Calculated properties

Crystal & Space group & Theory & Result \\
\hline
SrLa$_4$Se$_5$ & No. 139 & r2SCAN+rVV10 & mean Bader charge (Sr) 1.44 e; mean Bader charge (La) 1.55 e; mean Bader charge (Se) -1.53 e \\
Sc$_3$PdAuIn$_3$ & No. 174 & r2SCAN & mean Bader charge (Sc) 1.56 e; mean Bader charge (Pd) -1.58 e; mean Bader charge (Au) -1.64 e; mean Bader charge (In) -0.48 e \\
ordered BaIn$_{0.5}$Ga$_{3.5}$ & No. 115 & r2SCAN & mean Bader charge (Ba) 1.22 e; mean Bader charge (In) -0.10 e; mean Bader charge (Ga) -0.34 e \\
V$_2$Ni$_6$Pt & No. 12 & r2SCAN & mean Bader charge (V) 1.20 e; mean Bader charge (Ni) -0.23 e; mean Bader charge (Pt) -1.01 e \\
C$_{14}$H$_{10}$Ag$_2$N$_2$O$_9$ & No. 15 & r2SCAN+rVV10 & mean Bader charge (Ag) 0.65 e; mean Bader charge (C) 0.27 e; mean Bader charge (O) -0.90 e; mean Bader charge (N) 0.37 e; mean Bader charge (H) 0.22 e \\
SrFe$_2$(PO$_4$)$_2$ & No. 14 & r2SCAN+U & mean Bader charge (Sr) 1.72 e; mean Bader charge (Fe) 1.51 e; mean Bader charge (P) 3.87 e; mean Bader charge (O) -1.56 e \\
Rb2CeThS4 & P2/m & r2SCAN+rVV10 & mean Bader charge (Rb) 0.78 e; mean Bader charge (Ce) 1.77 e; mean Bader charge (Th) 2.22 e; mean Bader charge (S) -1.39 e \\
Ra2MnNpO6 & Fm-3m & r2SCAN+U & mean Bader charge (Ra) 1.63 e; mean Bader charge (Mn) 1.60 e; mean Bader charge (Np) 2.69 e; mean Bader charge (O) -1.26 e \\
Ba$_6$Ag$_3$Au & No. 11 & r2SCAN & mean Bader charge (Ba) 0.91 e; mean Bader charge (Ag) -1.30 e; mean Bader charge (Au) -1.57 e \\
Fr2Cd2Te2S & C2/m & r2SCAN+rVV10 & mean Bader charge (Fr) 0.78 e; mean Bader charge (Cd) 0.67 e; mean Bader charge (Te) -0.87 e; mean Bader charge (S) -1.17 e \\
CaPbTi2O6 & Amm2 & r2SCAN & mean Bader charge (Ca) 1.63 e; mean Bader charge (Pb) 1.40 e; mean Bader charge (Ti) 2.28 e; mean Bader charge (O) -1.27 e \\
Y$_2$Ni$_4$As$_3$P & No. 115 & r2SCAN & mean Bader charge (Y) 1.76 e; mean Bader charge (Ni) -0.19 e; mean Bader charge (As) -0.70 e; mean Bader charge (P) -0.68 e \\
SiAsS & No. 2 & r2SCAN+rVV10 & mean Bader charge (Si) 1.79 e; mean Bader charge (As) -0.43 e; mean Bader charge (S) -1.36 e \\
La$_2$Zn$_5$Pb & No. 63 & r2SCAN & mean Bader charge (La) 1.44 e; mean Bader charge (Zn) -0.34 e; mean Bader charge (Pb) -1.19 e \\
HfRuIrZn & No. 216 & r2SCAN & mean Bader charge (Hf) 1.72 e; mean Bader charge (Ru) -0.71 e; mean Bader charge (Ir) -1.40 e; mean Bader charge (Zn) 0.38 e \\
BaSr$_3$N$_2$H$_2$ & No. 8 & r2SCAN & mean Bader charge (Ba) 1.25 e; mean Bader charge (Sr) 1.41 e; mean Bader charge (N) -1.94 e; mean Bader charge (H) -0.80 e \\